[DFT (PBEsol)] K2MgZnAs2 (space group P-4m2): energy of formation = -0.56 eV per atom
[LAK] KYSTe (space group R3m): energy of formation = -1.86 eV per atom
[PET-OMAD-S (machine-learned potential)] CaPtWO6 (space group P312, trigonal): volume = 12.9 Å³ per atom
[PET-MAD-S 1.6 (machine-learned potential)] Ge7C (space group Amm2, orthorhombic), ε_biax = +1.6% in the (001) plane: volume = 20.2 Å³ per atom